## Cmcm YSi (001) covered by P63/mmc Tb (10-11)
r2SCAN+rVV10 results
work of separation: 2.02 J/m²
shortest distance across: 2.80 Å
contact potential: 0.0663 eV

## Fm-3m Au (111) covered by P63/mmc Zr2InN (0001)
r2SCAN+rVV10 results
work of separation: 4.02 J/m²
shortest distance across: 2.71 Å
contact potential: -0.570 eV

## junction between CdS0.25Se0.4375Te0.3125 and In0.75Al0.25As0.75Sb0.25, strained to GaSb (110)
HSE06 with spin–orbit coupling results
hole barrier from the first layer into the second: -0.615 eV
calculated first layer's gap: 1.17 eV
calculated second layer's gap: 0.515 eV

## Fm-3m TiN (100) covered by I4/mmm TiGa3 (001)
r2SCAN+rVV10 results
work of separation: 1.93 J/m²
shortest distance across: 2.14 Å
contact potential: 1.48 eV

## P63/mmc Mg (0001) covered by P4/nmm CuMnAs (001)
r2SCAN+rVV10 results
work of separation: 2.61 J/m²
shortest distance across: 2.59 Å
contact potential: 0.861 eV

## P42/mnm IrO2 (101) covered by P4/mmm FePd (101)
r2SCAN+rVV10 results
work of separation: 3.21 J/m²
shortest distance across: 1.86 Å
contact potential: -0.631 eV

## R-3m Sb2Te3 (0001) covered by C2/c YNbO4 (010)
r2SCAN+rVV10 results
work of separation: 0.316 J/m²
shortest distance across: 3.19 Å
interface dipole: 0.202 eV

## Fm-3m Al(111) on Immm LiC(101)
r2SCAN+rVV10 results
remark: this method failed a lab check: work of separation
work of separation: 0.341 J/m²